## NaLiO2 in P63/mmc
r²SCAN results
distance between nearest oxygen atoms: 1.51 Å
d_NN(Li–O): 2.04 Å
d_NN(Na–O): 2.36 Å

## NbNiCuZn in P4mm
r²SCAN results
CIE 1976 lightness: 77
color coordinate a*: 7
b* value: 8
metric chroma C*_ab: 11

## TiSiTe6 in C2/m
r2SCAN+rVV10 results
energy spacing of the two uppermost valence bands: 0.17 eV

## lead hydroxide bromide in Pnma
r²SCAN results
average electron effective mass: 0.82 m_e

## V3GeN in Cmcm
r²SCAN results
number of 3d electrons per vanadium atom in filled states: 3.9
mean energy of the filled vanadium 3d states measured from the Fermi level: -2.38 eV
number of 4s electrons per germanium atom in filled states: 1.4
mean energy of the filled germanium 4s states measured from the Fermi level: -9.93 eV
number of 4p electrons per germanium atom in filled states: 3.1
mean energy of the filled germanium 4p states measured from the Fermi level: -3.95 eV

## Ag1 P1 Sr1 in I4₁md
r²SCAN results
average Sr Bader charge: 1.45 e
average Ag Bader charge: -0.25 e
average P Bader charge: -1.21 e

## RaCO3 in Pnma
r²SCAN results
theoretical energy gap: 5.02 eV

## Au2 Pt1 Sb6 in P3̄1m
r2SCAN+rVV10 results
Pt 5d PDOS at E_F (states/eV/Pt atom): 0.29
Au 5d PDOS at E_F (states/eV/Au atom): 0.15
Sb 5s PDOS at E_F (states/eV/Sb atom): 0.069
Sb 5p PDOS at E_F (states/eV/Sb atom): 0.38

## Ga1 La4 Se2 Te1 in P2/m
r2SCAN+rVV10 results
bulk modulus B_0: 63 GPa

## K1 Ni1 O8 Se2 in P1̄
r2SCAN+U shifted to the HSE06 gap results
refractive index at 589 nm at 36° to the c axis: 1.89
real part of the refractive index at 589 nm with the electric field 26° off the b axis: 2.16
refractive index at 589 nm in a direction 52° from the a axis: 2.39

## Cs3 Mo4 O16 P3 in P1
r2SCAN+U results
theoretical energy gap: 1.27 eV

## S6 Si1 V3 in P6₃/mcm
r²SCAN results
largest magnetic moment from the spin density integrated over an atomic sphere: 1.57 Bohr magnetons
average spin splitting within 1 eV below the valence band maximum: 0.016 eV
mean spin-splitting energy over the first 1 eV of the unoccupied bands: 0.009 eV
energy of the lowest competing magnetic order relative to the lowest altermagnetic order: 0.9 meV per magnetic atom

## ordered Sr₂Ga₀.₅Al₀.₅ in P4/mmm
r²SCAN results
real relative permittivity (n² − k²) at 633 nm: -7.7
imaginary permittivity ε″ at 633 nm: 8.2

## Ag1 C2 O6 Sc1 in C2/c
HSE results
theoretical energy gap: 4.93 eV

## Al3 Fe1 Sn2 Y3 in P6̄2m
r²SCAN results
site-averaged Fe spin moment m_s in atom-centred spheres: 2.14 Bohr magnetons

## Os1 P1 Zr1 in P6̄2m
r²SCAN results
mass per unit volume: 11.3 g cm⁻³

## Hf2Ni2InSb in I-42d
r²SCAN results
Ni quadrupolar coupling constant C_Q (absolute value): 9.49 MHz
highest Ni NQR frequency: 5.44 MHz
V_zz at the In nucleus: -1.16 ×10²¹ V/m²
η_Q(In): 0.00
In quadrupolar coupling constant C_Q (absolute value): 21.7 MHz
highest In NQR frequency: 3.62 MHz

## VW3(PO4)6 in P1
r2SCAN+U results
average V Bader charge: 2.13 e
average W Bader charge: 3.06 e
average P Bader charge: 3.92 e
average O Bader charge: -1.45 e

## Np1 O6 Pu1 Sr2 in P2₁/c
r²SCAN results
formation energy from the elements: -3.39 eV per atom

## As4 Ir1 Pt3 Sr2 in P4̄m2
r²SCAN results
density of states at the Fermi level with spin-orbit coupling: 0.61 per eV per atom

## Ag1 Al1 Ca6 in I4/mmm
r²SCAN results
hyperbolic spectral bandwidth Δ(ħω): 0.00 eV
mean interband ε″ (800–2500 nm): 27

## As1 Ca2 Ni1 O6 in P2₁/m
r2SCAN+U shifted to the HSE06 gap results
theoretical absorption onset energy minus bandgap: 0.08 eV
absorption threshold for vertical transitions at α = 10 μm⁻¹: 1.32 eV
coefficient of direct absorption for 589 nm light: 23 per μm
limiting efficiency of a 0.5-micrometre-thick solar cell based on the direct absorption spectrum: 30.1 %

## Ag1 F6 Fe1 Pb1 in P4₂nm
r2SCAN+U results
in-plane (ab) hole effective mass: 5.7 m_e

## Al11 Pt1 Y1 in C2/m
r²SCAN results
V_zz at the Y nucleus: 2.39 ×10²¹ V/m²
η_Q(Y): 0.94